First-principles data

CdI2-type silicon disulfide [P3̄m1, trigonal]
functional: HSE06+BSE
binding energy of the lowest direct exciton: 0.390 eV

r-BN [R3m], at 2 GPa
functional: HSE06+BSE
binding energy of the lowest direct exciton: 0.776 eV
energy of the lowest bright exciton: 5.258 eV
refractive index at 589 nm with excitons: 2.224
experiment: BN (hexagonal, P63/mmc) at ambient pressure: exciton binding energy 150 meV (approximate); BN (phase not stated) at ambient pressure: refractive index 2.1 (long-wavelength electronic limit)